DFT results

Task: estimate the hybrid DFT (HSE06) result for the niobium-lanthanum pair (Nb_Zr–La_Zr) in monoclinic zirconium oxide (charge +1, spin 1/2, about C1 symmetry, nucleus: Zr with 7 O at 2.03 to 2.51 Å, 2.51 Å from the atom with the most spin) (remark: a lower, rearranged state exists).
Answer: quadrupole coupling eQVzz/h of ⁹¹Zr 28.3 MHz, field-gradient asymmetry η 0.69, net spin on the atom (in its Voronoi cell) -0.016 electrons, net s spin on the atom (in its PAW sphere) -0.003 electrons, net p spin on the atom (in its PAW sphere) -0.001 electrons and net d spin on the atom (in its PAW sphere) -0.011 electrons